First-principles data

At the GGA-PBEsol level, LaLuF6 (P2/m) (on the lattice of YLuF6) shows a mean distance from the La site to its 8 nearest neighbours of 2.328 Å.
According to GGA-PBEsol, NbLaO4 (P2/c) has a mean distance from the La site to its 8 nearest neighbours of 2.485 Å.